Yb<sub>6</sub>NpO<sub>12</sub> (R-3)
functional: r²SCAN
μ_0M_s: 0.32 T

Rb<sub>2</sub>GeAs<sub>2</sub>Se<sub>6</sub> (P-3)
functional: r2SCAN+rVV10 shifted to the HSE06 gap
computed E<sub>onset</sub> − E<sub>g</sub>: 0.27 eV
E<sub>onset</sub> (direct absorption, α = 10/μm): 1.25 eV
direct absorption coefficient at 589 nm: 16 per μm
photovoltaic efficiency limit of a 0.5 μm film from direct optical transitions: 23.6 %

La<sub>2</sub>YZrP<sub>4</sub> (P2/m)
functional: r²SCAN
σ<sub>abs</sub>/V for a small spherical nanoparticle in water at λ = 400–700 nm: 12 μm²/μm³
σ<sub>abs</sub>/V for a small spherical nanoparticle in water at λ = 700–1350 nm: 6.3 μm²/μm³

K2US3 (C2/m)
functional: r2SCAN+rVV10
μ_0M_s: 0.14 T
spin polarization P at the Fermi energy: 100 %

RbMoO<sub>2</sub>(AsO<sub>4</sub>) (Fddd)
functional: r²SCAN
B/G: 1.84
P-wave velocity V<sub>P</sub>: 4.14 km/s
shear wave velocity: 2.32 km/s
mean sound speed: 2.58 km/s
Θ<sub>D</sub>: 304 K
lower limit of lattice thermal conductivity: 0.77 W/(m·K)

Sr<sub>2</sub>MnNi<sub>3</sub>Ge<sub>4</sub> (P-4m2)
functional: r²SCAN
V/N: 18 Å3/atom

K<sub>2</sub>CuMgCl<sub>5</sub> (Cmc2<sub>1</sub>)
functional: r2SCAN+rVV10
average K Bader charge: 0.85 e
average Cu Bader charge: 0.61 e
average Mg Bader charge: 1.74 e
average Cl Bader charge: -0.81 e

Li<sub>2</sub>HPO<sub>3</sub>·H<sub>2</sub>O (P2<sub>1</sub>/c)
functional: r2SCAN+rVV10
bulk modulus: 35 GPa

monoclinic Cu<sub>3</sub>SbS<sub>3</sub>
functional: HSE
computed band gap: 1.8 eV
lab value: Cu3SbS3 (I-43m): band gap 1.0 eV (approximate)

La<sub>6</sub>Sn<sub>2</sub>BiTe<sub>3</sub> (C2/m)
functional: r2SCAN+rVV10
mean atoms-in-molecules (AIM) basin volume for La: 25.1 Å³
mean atoms-in-molecules (AIM) basin volume for Sn: 45.1 Å³
mean atoms-in-molecules (AIM) basin volume for Bi: 45.8 Å³
mean atoms-in-molecules (AIM) basin volume for Te: 44.7 Å³

BaGa (Pnma)
functional: r²SCAN
partial DOS of Ba 5d states at E<sub>F</sub> per eV and Ba atom: 0.38
partial DOS of Ga 4s states at E<sub>F</sub> per eV and Ga atom: 0.011
partial DOS of Ga 4p states at E<sub>F</sub> per eV and Ga atom: 0.37

LiAgPa<sub>2</sub>O<sub>6</sub> (R3)
functional: r²SCAN
m<sub>h</sub> (∥ ab): 2.7 m0
c-axis hole effective mass: 16 m0

Y3ZnGa3 (C2/m)
functional: r²SCAN
elastic stiffness C11: 141 GPa
elastic stiffness C12: 47.9 GPa
elastic stiffness C13: 35.1 GPa
elastic stiffness C22: 137 GPa
elastic stiffness C23: 47.2 GPa
elastic stiffness C33: 143 GPa

Ag<sub>2</sub>Cl<sub>2</sub>F (Cc)
functional: r²SCAN
maximum ρλ over the transport axes: 70.8 ×10⁻¹⁶ Ω m²
spin polarisation of the current: -24 %

K<sub>2</sub>LiGaSb<sub>2</sub> (Ibam)
functional: r2SCAN+rVV10
antimony electric field gradient (V<sub>zz</sub>): -22.5 ×10²¹ V/m²
asymmetry parameter of the electric field gradient at Sb: 0.15
magnitude of the Sb quadrupole coupling constant: 296 MHz
highest pure quadrupole resonance frequency of antimony: 88.4 MHz

NbCo2Zn (Fm-3m)
functional: r²SCAN
ε″ (interband, 0.5 eV): 16
ε″ (interband, 0.75 eV): 15
ε″ (interband, 1 eV): 19
ε″ (interband, 1.25 eV): 22
ε″ (interband, 1.5 eV): 24
ε″ (interband, 2 eV): 30